InGaZnO₄ in the amorphous state, Ga atom (with a share of the trapped electrons; neighbours O at 1.85, 1.90 and 1.93 Å; nearest metal In at 2.91 Å; 3.12 Å from the defect) at an O vacancy holding one H (charge -1; as H on metal; the missing O was bonded to 2 In and 1 Ga; nearest metals In at 1.9 Å, In at 2.5 Å, Ga at 3.1 Å, Ga at 3.7 Å and Ga at 3.8 Å)
functional: LAK on r²SCAN geometries
remark: such values missed their lab check; a learned potential made the glass; it may ionize in a larger cell; metals trap two of the electrons, and in HSE06 such forms are almost never as stable as charge +1
quadrupole coupling C_Q of ⁷¹Ga: 10.9 MHz
field-gradient asymmetry η: 0.73